First-principles data

NbSCl2 (space group C2, No. 5) was studied in PET-OMAD-S+D3(BJ) (machine-learned potential), where its lowest optical phonon at the zone centre (negative if imaginary) equals 100.8 cm⁻¹.
NiCaSi2 (space group Cmcm, No. 63) was studied in HSE06 hybrid DFT, where its lowest optical phonon at the zone centre (negative if imaginary) equals 116.8 cm⁻¹.
Within DFT (PBEsol), Ni2Co3Fe (space group Cmmm, No. 65) is found to have a lowest optical phonon at the zone centre (negative if imaginary) of 179.6 cm⁻¹.
Within AM05, CdTa2 (space group I4/mmm, No. 139) is found to have a lowest optical phonon at the zone centre (negative if imaginary) of 146.0 cm⁻¹.